Computed values

* BNi3Zn (Pm-3m, #221): SevenNet-0 (machine-learned potential) formation energy -0.14 eV atom⁻¹